First-principles data

1. Ba2CdTe3 [#62]: r2SCAN+rVV10 electron effective mass 0.44 electron masses
2. Ag4SiO4 [#86]: r²SCAN electron effective mass 0.84 electron masses
3. CsI2Br [Pnma]: r2SCAN+rVV10 electron effective mass 2.30 electron masses
4. NaTaO2 [P63/mmc]: r²SCAN electron effective mass 1.28 electron masses
5. CaAuAsO4 [#63]: r²SCAN electron effective mass 0.45 electron masses
6. LiSH [#160]: r2SCAN+rVV10 electron effective mass 0.70 electron masses
7. BiI2Br [#62]: r2SCAN+D4 electron effective mass 0.58 electron masses
8. KMnP [#129]: r²SCAN electron effective mass 1.56 electron masses